1. NbTi3O8 in Immm, no. 71, (001) plane strained biaxially by -1.5%: PET-OMat-S (machine-learned potential) cell volume per atom 10.9 Å^3/atom
2. anatase hafnia in I41/amd, no. 141, (001) plane strained biaxially by +0.5%: vdW-DF (remark: without LO-TO splitting) highest-frequency Γ mode without LO–TO splitting 621 cm-1 [measured: unstrained HfO2 (monoclinic, P21/c): highest zone-centre phonon = 774 cm⁻¹ (highest Raman-active mode, Raman spectroscopy)]
3. SnGeO4 in Cmmm, no. 65, [001]–[010] shear strain: +3.6%: PBEsol softest optical mode frequency at q = 0 (negative if unstable) 115.6 cm-1
4. Be4I5Br3 in P1, no. 1, P = 1 GPa: PET-MAD-S 1.6+D3(BJ) (machine-learned potential) cell volume per atom 29.2 Å^3/atom